Calculated properties

- CaPdBi, film with its surfaces parallel to the (100) planes, about 11 Å thick (on the ordered crystal's own axes), with Sb for the outermost Bi: HSE12 calculated bandgap energy 0.00 eV
- ScPd5Ag2, (100) film, about 8 Å thick ({110} on the underlying tetragonal axes), with Zn for the outermost Ag: HSE12 calculated bandgap energy 0.00 eV